DFT results

## galena (PbS), Bi at the Pb position (Bi_{Pb})
r2SCAN+rVV10 with HSE06 band edges results
remark: a further charge may be stable; this method missed its lab check
highest stable charge: 1 e
lowest stable charge: 0.00 e